Computed values

Zn3V2O8 (Cmce), Co substituting for Zn (site 1 of 2), 1 in 6 by r2SCAN => substitutional energy 0.84 eV
Zn6S2Se3Te (Cm), Br substituting for Se (site 2 of 3), 1 in 9 by r²SCAN+D3(BJ) (remark: doubtful) => substitutional energy 1.88 eV